DFT results

Compound	Symmetry	Method	Incompressibility [GPa]
KNaAu2Se2	Amm2	HSE06 hybrid DFT	10
MgAuZn2	I4/mmm	PET-MAD-S 1.6 (machine-learned potential)	80
Ti$_6$PtAg	Pm$\bar{3}$	DFT (PBEsol)	152
Pt4Pd3Al	I4/mmm	SevenNet-0 (machine-learned potential)	163
Ta4Mo3	I4/mmm	DFT (PBEsol)	239
V$_7$Mo	I4/mmm	PET-OMat-S (machine-learned potential)	176
ZrSiC$_2$	Cm	PET-OMAD-S (machine-learned potential)	165
Ta$_{10}$CoRh	I4/mmm	DFT (PBEsol)	220
MgHg2Zn3O6	P3m1	DFT (PBEsol)	117
ZnCd$_3$Zr$_4$Bi$_4$	I4mm	PET-OMat-S (machine-learned potential)	52
Ta$_3$NbRe$_2$	P4/mmm	DFT (PBEsol)	260
HfAu$_4$Zn$_3$	P4/mmm	DFT (PBEsol)	142